At the HSEsol level, InGaAl4P6 (P3m1) shows a calculated max. energy gap near EF of 1.704 eV and a calculated ε(lowest unoccupied) − ε(highest occupied) of 1.704 eV.
According to HSE06 hybrid DFT, Pb3SSeTe (C2/m) has a mean atomic volume of 30.1 Å³ per atom.